r2SCAN run on Al2Se4O11 (Pc, no. 7) finished: vibrational free energy F_vib at T = 50 K = 76 meV/atom, vibrational free energy F_vib at T = 100 K = 75 meV/atom, vibrational free energy F_vib at T = 200 K = 66 meV/atom, vibrational free energy F_vib at T = 298 K = 51 meV/atom, vibrational free energy F_vib at T = 600 K = -29 meV/atom, vibrational free energy F_vib at T = 1000 K = -189 meV/atom